First-principles data

We ran PBEsol on InAl2P3 in I-4m2 and found that its frequency of the lowest Γ-point optical mode (negative values denote imaginary frequencies) is 83.97 cm^-1.
When a 2D sheet of MoSeTe (uniaxial ε = +3% along the shortest lattice translation) is calculated with PBE, the frequency of the lowest Γ-point optical mode (negative values denote imaginary frequencies) is 131.8 cm^-1.
When InAlO3 in No. 194 is calculated with PW91, the frequency of the lowest Γ-point optical mode (negative values denote imaginary frequencies) is 94.34 cm^-1.
When AuAlAsCl in No. 160 is calculated with SevenNet-0 (machine-learned potential), the frequency of the lowest Γ-point optical mode (negative values denote imaginary frequencies) is -44.82 cm^-1.
When SrH2 in No. 62 (using the BaH2 cell parameters) is calculated with PBEsol, the frequency of the lowest Γ-point optical mode (negative values denote imaginary frequencies) is 51.05 cm^-1, the orientationally averaged electronic relative permittivity εr,∞ is 4.084 and the static refractive index n(0) averaged over directions is 2.021.
We ran PET-OMat-S (machine-learned potential) on Cd3Cu3S5Se in No. 8 and found that its frequency of the lowest Γ-point optical mode (negative values denote imaginary frequencies) is 36.70 cm^-1.
When In3AlGa2P6 in No. 157 (-2% (0001) biaxial strain) is calculated with PBEsol, the frequency of the lowest Γ-point optical mode (negative values denote imaginary frequencies) is 60.75 cm^-1.
We ran bond-order (force field) on ordered Zn0.25Cd0.75Te in No. 215 (uniaxially strained by -2.4% along [110]) and found that its frequency of the lowest Γ-point optical mode (negative values denote imaginary frequencies) is 67.92 cm^-1.
We ran SevenNet-l3i5 (machine-learned potential) on WSnS2Te2 in Imm2 (remark: doubtful: it relaxed to a cell whose proportions differ from the given one's by over 8%) and found that its frequency of the lowest Γ-point optical mode (negative values denote imaginary frequencies) is 32.86 cm^-1.
We ran MEAM (force field) on rock-salt TiN in Fm-3m (-3% uniaxial strain along [001]) and found that its frequency of the lowest Γ-point optical mode (negative values denote imaginary frequencies) is 433.4 cm^-1.
When a 2D sheet of MoS2 is calculated with PBE, the frequency of the lowest Γ-point optical mode (negative values denote imaginary frequencies) is 275.6 cm^-1.
When Mg2OsH6 in No. 225 is calculated with optB88-vdW, the frequency of the lowest Γ-point optical mode (negative values denote imaginary frequencies) is -164.4 cm^-1.
When ordered Hf0.5Zr0.5 in No. 187 (under biaxial strain of +3% in the (0001) plane, other dimensions fixed) is calculated with PBEsol, the frequency of the lowest Γ-point optical mode (negative values denote imaginary frequencies) is 85.00 cm^-1.
We ran PBE on MoSiAs in No. 129 and found that its frequency of the lowest Γ-point optical mode (negative values denote imaginary frequencies) is 123.2 cm^-1.
We ran PET-MAD-S 1.6 (machine-learned potential) on ordered Si0.5Ge0.5 in No. 40 (uniaxially strained by -1.6% along [100]) and found that its frequency of the lowest Γ-point optical mode (negative values denote imaginary frequencies) is 76.02 cm^-1.
When Li3RuC4 in Immm is calculated with MACE-MPA-0 (machine-learned potential) (remark: doubtful: it relaxed to a cell whose proportions differ from the given one's by over 8%), the frequency of the lowest Γ-point optical mode (negative values denote imaginary frequencies) is -71.42 cm^-1.
We ran PET-OMat-S (machine-learned potential) on MgCoO2 in No. 156 (remark: not the ground state) and found that its frequency of the lowest Γ-point optical mode (negative values denote imaginary frequencies) is 127.4 cm^-1.
When a 2D sheet of HfNI is calculated with PBEsol, the frequency of the lowest Γ-point optical mode (negative values denote imaginary frequencies) is 61.95 cm^-1.
When K2AgCoF6 in No. 225 is calculated with PET-OMat-S (machine-learned potential), the frequency of the lowest Γ-point optical mode (negative values denote imaginary frequencies) is -59.34 cm^-1.
We ran r2SCAN on Be12Ni in No. 139 and found that its frequency of the lowest Γ-point optical mode (negative values denote imaginary frequencies) is 116.6 cm^-1.
When L10 FePt (-0.5% (001) biaxial strain) is calculated with MEAM (force field), the frequency of the lowest Γ-point optical mode (negative values denote imaginary frequencies) is 170.8 cm^-1.
We ran PET-OMAD-S (machine-learned potential) on D022 TiAl3 in I4/mmm (at 3 GPa) and found that its frequency of the lowest Γ-point optical mode (negative values denote imaginary frequencies) is 210.7 cm^-1.
When MnCoNi6 in No. 123 is calculated with PET-OMat-S (machine-learned potential), the frequency of the lowest Γ-point optical mode (negative values denote imaginary frequencies) is 152.0 cm^-1.
When BiYO2Te in No. 107 (uniaxially strained by +1.6% along [100]) is calculated with PBE+D3(BJ), the frequency of the lowest Γ-point optical mode (negative values denote imaginary frequencies) is 57.07 cm^-1 and the orientationally averaged electronic relative permittivity εr,∞ is 11.41.
When h-BN in P63/mmc (-0.5% biaxial strain in the (0001) plane) is calculated with rev-vdW-DF2, the frequency of the lowest Γ-point optical mode (negative values denote imaginary frequencies) is 34.34 cm^-1.
We ran Stillinger-Weber (force field) on zinc-blende CdTe in F-43m (-1% biaxial strain in the (001) plane) and found that its frequency of the lowest Γ-point optical mode (negative values denote imaginary frequencies) is 204.5 cm^-1.
When ordered In0.5Ga0.5S0.125Se0.875 in No. 6 is calculated with PET-MAD-S 1.6+D3(BJ) (machine-learned potential), the frequency of the lowest Γ-point optical mode (negative values denote imaginary frequencies) is 19.28 cm^-1.
When a sheet of MoReS4 (+1.6% biaxial strain in its plane) is calculated with PET-OMAD-S (machine-learned potential), the frequency of the lowest Γ-point optical mode (negative values denote imaginary frequencies) is 96.32 cm^-1.
When a 2D sheet of TaSe2 (under an in-plane biaxial strain of +1%) is calculated with PET-OMat-S (machine-learned potential), the frequency of the lowest Γ-point optical mode (negative values denote imaginary frequencies) is 132.5 cm^-1.
When a 2D sheet of ordered In0.5Ga0.5S (under an in-plane biaxial strain of +2%) is calculated with r2SCAN, the frequency of the lowest Γ-point optical mode (negative values denote imaginary frequencies) is 57.01 cm^-1.
We ran PBE on ordered ZnS0.25Se0.5Te0.25 in No. 156 and found that its frequency of the lowest Γ-point optical mode (negative values denote imaginary frequencies) is 36.28 cm^-1.
When RhAl3 in No. 221 (uniaxially strained by -2% along [111]) is calculated with PBEsol, the frequency of the lowest Γ-point optical mode (negative values denote imaginary frequencies) is 131.6 cm^-1.